Computed values

r²SCAN+rVV10 run on a single Pt adatom on Mo(110) under 3% of biaxial tension finished: shortest interatomic distance to Mo at the top of the lowest hopping barrier = 2.46 angstrom, height above the topmost atom of the clean surface at the saddle point of the lowest-barrier hop = 1.90 angstrom, Bader charge in the transition state (TS) of the easiest hop = -0.81 e, absolute value of the Hirshfeld-projected spin moment on the adatom, easiest-hop TS = 0.00 μ_B